Calculated properties

compound, space group, system, theory, result
SrAuIn, P-6m2, -, r2SCAN meta-GGA, field gradient Vzz (Sr) -1.54 ×10²¹ V/m²; field gradient's asymmetry (Sr) 0.00; quadrupole coupling size (Sr) 11.4 MHz; highest NQR line (Sr) 1.90 MHz; field gradient Vzz (In) 16.9 ×10²¹ V/m²; field gradient's asymmetry (In) 0.00
Ba2GaSn2, C2/m, -, r2SCAN meta-GGA, elastic constant (C11) 47.9 GPa; elastic constant (C12) 21.1 GPa; elastic constant (C13) 13.1 GPa; elastic constant (C22) 50.9 GPa; elastic constant (C23) 21.2 GPa; elastic constant (C33) 76.5 GPa
Ba2Pa(SH)S4, Cmc21, -, r²SCAN+rVV10, formation energy -1.87 eV/atom
GdGePO, R-3m, -, r²SCAN+rVV10, volume 19.0 Å³/atom
Y2AgGa, Amm2, -, r2SCAN meta-GGA, formation energy -0.50 eV/atom
C18H26N4O12Zn, P-1, -, r²SCAN+rVV10, "electrons per atom (filled shells, N 2p) 3.7; band centre from the valence band top (filled shells, N 2p) -5.99 eV; electrons per atom (filled shells, H 1s) 0.6; band centre from the valence band top (filled shells, H 1s) -6.13 eV; electrons per atom (filled shells, Zn 3d) 10; band centre from the valence band top (filled shells, Zn 3d) -4.08 eV"
Hf8C4N, R-3m, -, r2SCAN meta-GGA, shear modulus 87.7 GPa; Young's modulus 224 GPa; Poisson ratio 0.28; density 12.7 g/cm³; hydrostatic bulk modulus 168 GPa; universal anisotropy index 1.7
Ba3TiSn2O9, P-3m1, 119Sn nuclear gamma resonance (NGR) spectrum, r2SCAN meta-GGA, isomer shift against CaSnO3 or SnO2 (Sn) 0.07 mm/s; quadrupole splitting (Sn) 0.02 mm/s; field gradient Vzz (Sn) -0.19 ×10²¹ V/m²; field gradient's asymmetry (Sn) 0.00
Y2AgSb4, P-4m2, -, r²SCAN+rVV10, bulk modulus 70 GPa
C16H30N4O2S2, P-1, -, r²SCAN+rVV10, bulk modulus 14 GPa
LaNi2O4, C2/c, -, r²SCAN+U, "electrons per atom (filled shells, O 2p) 4.9; band centre from the valence band top (filled shells, O 2p) -2.88 eV"
KZn2(HPO4)(PO4), P-1, -, r2SCAN meta-GGA, bulk modulus 45 GPa
K3Bi2PuS6, C2/m, -, r²SCAN+rVV10, formation energy -1.30 eV/atom
C10H15Cl2N3Zn, P-1, -, r²SCAN+rVV10, electron density of states mass 6.1 m_e; effective density of conduction states at 300 K 3.8e+20 per cm³; distance to the next conduction band 0.15 eV; hole mass 5.2 m_e; hole density of states mass 6.6 m_e; effective density of valence states at 300 K 4.2e+20 per cm³
LiTlCuF6, C2/c, -, r²SCAN+U, largest spin moment within a sphere 0.81 μB
Fe5B2, Cmmm, -, r2SCAN meta-GGA, colour CIELAB (L*) 80; colour CIELAB (a*) -1; colour CIELAB (b*) 4; colour CIELAB (C*) 4
Sr2PrPaBi4, P2/m, -, r²SCAN+rVV10 shifted to the HSE06 gap, refractive index at 589 nm (perpendicular to the bc plane) 3.06; refractive index at 589 nm (along b) 3.40; refractive index at 589 nm (along c) 3.34
Sr2PdPt4Sn3, P-4m2, -, HSE06 hybrid DFT, computed band gap 0.00 eV
K3Ce2ScS6, C2/m, -, r²SCAN+rVV10, electron effective mass 0.99 m_e
Y4Sn3, I-43d, -, r2SCAN meta-GGA, volume 28.7 Å³/atom
Sr2NBr, P63/mmc, -, HSE06 hybrid DFT, computed least direct gap 3.05 eV; computed band gap with spin-orbit coupling 2.96 eV
Bi2MgVO6, P21/c, -, r²SCAN+U, hole mass (at 2° from the normal to the bc plane) 1.3 m_e; hole mass (along b) 2.1 m_e; hole mass (at 2° from c) 7.5 m_e
NaSrBi, P-62m, -, HSE06 hybrid DFT, computed least direct gap 0.79 eV; computed band gap with spin-orbit coupling 0.28 eV; computed least direct gap with spin-orbit coupling 0.28 eV
ZnInCl5, C2/c, -, r²SCAN+rVV10, mean Bader charge (Zn) 1.20 e; mean Bader charge (In) 1.77 e; mean Bader charge (Cl) -0.59 e